thermal atomic layer deposition of ScSi on the Sc/Si-terminated ScSi(010) surface (axes c < a < b) using ScI3, followed by SiCl4 and then H2, doses: 10 Pa for 2 s then 100 Pa for 10 s then 100 Pa for 10 s, with 5 s purges; a mean-field microkinetic model on rev-vdW-DF2 (worse than guessing on published processes) (remark: this model missed its lab check; the model has no silicide that is richer in Si; saturation is unsure, as dense layers rebuild the surface; no growth of ScSi; that may be false, as this functional puts deposition too far uphill); net Sc growth per cycle at 400 °C: 0.00 atoms/nm²